## hydroxylated (0001) surface of α-quartz SiO2 with 9.7 geminal Si-OH groups per nm², etch step (*O)2SiF(OH) + HF(g) + NH3(g) → (*O)2SiF2 + H2O(g) + NH3(g) (HF replacing OH, with NH3 as the proton's relay), 1.44 nm² slab model
r2SCAN+rVV10 results
remark: not checked against measurements; a lower adsorbed state, with the proton already passed, may exist; a proton is already shared or passed in the adsorbed state
co-adsorption energy of the two reactant molecules (negative if bound): -1.37 eV

## a-InGaZnO4 cooled at a rate of 3 × 10¹² K/s, defects: none
HSE06 on r2SCAN geometries results
remark: such values missed their lab check; a learned potential made the glass
mean absolute ¹⁷O quadrupolar coupling constant C_Q averaged over 7 quenched samples: 3.79 MHz
mean absolute ¹⁷O quadrupolar coupling constant C_Q (minimum of 7 quenched samples): 3.47 MHz
¹⁷O ⟨abs(C_Q)⟩ (max over 7 quenched cells): 4.00 MHz
scatter (1σ) of the mean size of the quadrupole coupling C_Q of ¹⁷O (over 7 quenched samples): 0.17 MHz
mean size of the quadrupole coupling C_Q of ⁶⁷Zn (mean over 7 quenched samples): 22.3 MHz
mean size of the quadrupole coupling C_Q of ⁶⁷Zn (lowest of 7 quenched samples): 21.3 MHz